At the GW (G₀W₀@PBE) level, LiBeP (P4/nmm) (+1.5% uniaxial strain along [001], other dimensions held) shows a theoretical bandgap energy of 2.01 eV.
According to HISS, L12 Ni3Pd has a theoretical bandgap energy of 0.00 eV.